Calculated properties

Task: estimate the r2SCAN result for Cd substituting for Ca in SrCa2Zn2 [P4/mbm] (25% Cd).
Answer: D(E) averaged from about 0.4 eV below to about 0.4 eV above EF 0.672 states/eV per atom

Q: What does r2SCAN give for a (101) slab of Ga6Sn [P4/nbm] (7.1 Å thick film)?
A: The work function φ is 4.11 eV.

Q: What does HSE06 give for a (111) slab of Rb2OsF6 [Fm-3m] (14.9 Å thick film)?
A: The ionisation energy is 5.25 eV.

Task: estimate the rev-vdW-DF2 result for a (10-10) slab of MAX-phase V2GaC (12.6 Å thick film).
Answer: D(E) averaged from about 0.2 eV below to about 0.2 eV above EF 0.765 states/eV per atom